Simulation summary

When Na$_3$Sr$_2$TcO$_6$ (C2/m) is calculated with r2SCAN meta-GGA, the nearest neighbours (Tc–O) is 1.97 Å, the nearest neighbours (Na–O) is 2.32 Å and the nearest neighbours (Sr–O) is 2.47 Å.

When BaRh$_2$Cu$_3$ (Cmcm) is calculated with r2SCAN meta-GGA, the nearest neighbours (Rh–Cu) is 2.53 Å and the nearest neighbours (Ba–Cu) is 3.13 Å.

When C9H12LiNO3 (P-1, No. 2) is calculated with r²SCAN+rVV10, the nearest neighbours (C–H) is 1.07 Å, the nearest neighbours (C–O) is 1.24 Å, the nearest neighbours (C–N) is 1.38 Å and the nearest neighbours (Li–O) is 1.88 Å.

We ran r2SCAN meta-GGA on Mg$_6$In$_5$Bi (Cmmm) and found that its nearest neighbours (Mg–In) is 3.13 Å and its nearest neighbours (Mg–Bi) is 3.22 Å.